First-principles data

Calculations on the (001) surface of Sr5Sn2 (space group C2/c) (8.4 Å film) with DFT (r2SCAN) yield a mean NN distance of 3.324 Å, a slab thickness between the outermost nuclei of 7.058 Å and a shortest nearest-neighbor distance of 3.236 Å.
With hybrid DFT (HSE06), we obtain for Cd2HgO3 (space group R-3m) (remark: doubtful: it includes the strain energy of another functional's geometry) a heat of formation of -0.80 eV/atom.